{"formula": "NiAl", "sg": "Pm-3m", "case": "randomly distributed Zn_Al substitutional defects, 11.8 per 100 lattice sites, or 24% of the Al sites", "xc": "PBEsol", "typical d_NN(Zn–Zn) [angstrom]": 2.84, "typical separation of Zn from its nearest Al neighbour [angstrom]": 2.84, "typical separation of Zn from its nearest Ni neighbour [angstrom]": 2.48, "typical d_NN(Al–Al) [angstrom]": 2.85, "typical separation of Al from its nearest Ni neighbour [angstrom]": 2.45, "typical d_NN(Ni–Ni) [angstrom]": 2.82}